Compound & Symmetry & System & Method & Remark & Result \\
\hline
YCl3 & Pmmn & - & mBJ & - & calculated band gap 4.80 eV \\
ScInSi₂O₇ & Imma & (001) in-plane biaxial strain of -2% & r2SCAN meta-GGA & - & longest distance from Si to its first shell of neighbours 1.787 Å; strain normal to the (001) plane 1.235 % \\
La₂TiGeO₇ & Cmc2₁ & shear strain of +3% between the [001] and [100] directions & DFT (PBEsol) & - & calculated smallest direct gap 2.697 eV \\
TiPt₄Al₃ & P4/mmm & - & HSE06 hybrid DFT & - & calculated band gap 0.00 eV \\
Bi₂PS₂ & C2/m & - & LAK & doubtful & mean electron mass 0.32 electron masses \\
La5Pb2O12 & C2/m & - & r2SCAN meta-GGA & - & mean distance from the Pb site to its 6 nearest neighbours 2.171 Å \\
TaRhCoPt & Pmmm & -0.5% [001] uniaxial strain & r2SCAN-L & - & net moment 0.21 μB per atom \\
C15 YAl₂ & - & - & HSE06 hybrid DFT & - & density of states within about 0.2 eV of the Fermi level 0.486 states/eV per atom \\
Nb₂Cu & P6₃/mmc & P = 10 GPa & MACE-MPA-0 (machine-learned potential) & - & volume 15.4 Å³ per atom \\
LiGeBiSe₃ & P3m1 & - & MS2 & - & mean electron mass 0.25 electron masses \\
Fe₃Pd₃Mn₂ & Pmmm & (001) in-plane biaxial strain of -1.6% & PBEsol+DMFT & not the ground state & largest lasting moment of a d shell in the paramagnet 3.838 μB; largest instantaneous moment of a d shell 3.943 μB \\
Sn2NiF6 & P-3 & spins ferromagnetic & rVV10 & - & mean electron mass 2.62 electron masses \\